When the (101) surface of Ca8Sb4H2IBr [I422] is calculated with r2SCAN, the ionization energy is 3.81 eV. When a (001)-oriented surface of ScAsO3 [Pnma, orthorhombic] is calculated with r2SCAN, the ionization energy is 5.95 eV. When a (100)-oriented surface of CrNbO4 [I4_1md, tetragonal] is calculated with r2SCAN, the ionization energy is 6.43 eV. We ran r2SCAN on the (0001) surface of AlGeS [R-3m] and found that its ionization energy is 4.13 eV. When a (010)-oriented surface of BaLaSiN3 [Cmce, orthorhombic] is calculated with r2SCAN, the ionization energy is 1.73 eV. We ran r2SCAN on a (01-12)-oriented surface of Ba3W2O9 [R-3c, rhombohedral] and found that its ionization energy is 6.31 eV. We ran r2SCAN on a (10-1)-oriented surface of Rb2ZnBr4 [P2_1/m, monoclinic] and found that its ionization energy is 5.99 eV. When the (110) surface of chalcopyrite CuAlS2 [I-42d] is calculated with r2SCAN, the ionization energy is 5.65 eV. We ran r2SCAN on the (112) surface of HfZr3O8 [P-1] and found that its ionization energy is 6.82 eV. We ran r2SCAN+rVV10 on the (110) surface of AcO [F-43m] and found that its ionization energy is 2.44 eV. When a (01-12)-oriented surface of K6CdAs2Se [R-3m, rhombohedral] is calculated with r2SCAN+rVV10, the ionization energy is 2.41 eV. When a (30-2)-oriented surface of Li2Sr4(O2)5 [P2_1/c, monoclinic] is calculated with r2SCAN, the ionization energy is 4.58 eV. We ran r2SCAN on a (010)-oriented surface of CsKAl6O4N4 [C222, orthorhombic] and found that its ionization energy is 1.23 eV. When a (010)-oriented surface of BiInO2F2 [P2/c, monoclinic] is calculated with r2SCAN+rVV10, the ionization energy is 7.93 eV. We ran r2SCAN on the (0001) surface of Sr5Ta4O15 [P-3m1] and found that its ionization energy is 5.27 eV. When the (101) surface of Cd4Ta2O9 [P21/c] is calculated with r2SCAN, the ionization energy is 6.54 eV. We ran r2SCAN on a (100)-oriented surface of Li3IrH6 [Im-3m, cubic] and found that its ionization energy is 5.60 eV. Experimentally, SnS (Pnma) has an ionisation energy of 4.71 eV (single crystal, 300 K, XPS). We ran r2SCAN+rVV10 on a (010)-oriented surface of SnS [Ama2, orthorhombic] and found that its ionization energy is 4.43 eV. When a (10-11)-oriented surface of RbTl2I3 [P-3m1, trigonal] is calculated with r2SCAN, the ionization energy is 5.75 eV. We ran r2SCAN+rVV10 on a (101)-oriented surface of VO(AsO4) [Pnma, orthorhombic] and found that its ionization energy is 7.53 eV. When a (001)-oriented surface of Cs2Cd3Te4 [Ibam, orthorhombic] is calculated with r2SCAN+rVV10, the ionization energy is 3.08 eV. We ran r2SCAN on a (20-1)-oriented surface of Li4Ca3Ge2N6 [C2/m, monoclinic] and found that its ionization energy is 3.64 eV. When a (10-1)-oriented surface of Hg2Al2S5 [C2, monoclinic] is calculated with r2SCAN, the ionization energy is 6.70 eV. We ran r2SCAN+rVV10 on a (10-14)-oriented surface of Sr2TeSe [R-3m, rhombohedral] and found that its ionization energy is 4.58 eV. When the (001) surface of BaCu2ThS4 [C2/m] is calculated with r2SCAN, the ionization energy is 2.54 eV. When a (11-20)-oriented surface of KLaO(CO3) [P-6m2, hexagonal] is calculated with PBEsol, the ionization energy is 4.48 eV. We ran r2SCAN on a (100)-oriented surface of Zn2Sn3Ta2O13 [P-1, triclinic] and found that its ionization energy is 3.99 eV. We ran r2SCAN+rVV10 on the (201) surface of Nb4O5 [P42/nmc] and found that its ionization energy is 3.96 eV. We ran r2SCAN on the (010) surface of SbSiN [Pca21] and found that its ionization energy is 4.81 eV. We ran r2SCAN+U on the (110) surface of Cu2Sc2O5 [Pna21] and found that its ionization energy is 4.94 eV. We ran r2SCAN+rVV10 on a (100)-oriented surface of VO2F [P2_1/c, monoclinic] and found that its ionization energy is 8.97 eV. When a (10-10)-oriented surface of Sr3Al3Ge2SbO14 [P321, trigonal] is calculated with r2SCAN, the ionization energy is 6.24 eV.